| Formula | Symmetry | System | Functional | Direction-averaged lattice thermal conductivity κ_lat at 300 K from the HSE06 phonon BTE [W/(m·K)] | κ_L along the lowest-κ direction at 300 K (HSE06, BTE) [W/(m·K)] | Ratio of largest to smallest principal lattice thermal conductivity at 300 K from the phonon Boltzmann equation at the HSE06 level | Mean relative phonon linewidth at 300 K (BTE, HSE06) [%] | κ_C/(κ_P + κ_C) at 300 K (phonon BTE, HSE06) [%] |
|---|---|---|---|---|---|---|---|---|
| Zr2CoCuSn2 | No. 115 | temperature: 300 | Boltzmann equation in the hybrid HSE06 | 12.33 | 10.30 | 1.30 | 0.63 | 1.05 |